Within DFT (PBEsol), SnMg2SiN4 (No. 82) (biaxially strained by -1.5% in the (100) plane) is found to have a c-axis lattice parameter of 8.666 Å, a volumetric mass density of 4.342 g/cm³, a mean nearest-neighbour (NN) spacing of 1.877 Å, a shortest Sn–neighbor distance in the first coordination shell of 2.053 Å, a d_max from Sn to its first coordination shell of 2.057 Å and a relative change in the (100) interplanar spacing of 1.509 %. Within DFT (PBE), HgPbO2 (No. 51) (remark: doubtful) is found to have a c-axis lattice parameter of 5.553 Å. Within DFT (PBE), Cu2H2OS (Pm) (-1.6% uniaxial strain along [010]) (remark: doubtful) is found to have a c-axis lattice parameter of 4.474 Å. TiHfPb2O6 (No. 107) (biaxially strained by -2% in the (100) plane) was studied in r2SCAN meta-GGA, where its c-axis lattice parameter equals 8.069 Å, its volumetric mass density equals 9.460 g/cm³, its mean nearest-neighbour (NN) spacing equals 2.067 Å, its shortest Hf–neighbor distance in the first coordination shell equals 1.961 Å, its d_max from Hf to its first coordination shell equals 2.183 Å and its relative change in the (100) interplanar spacing equals 1.455 %.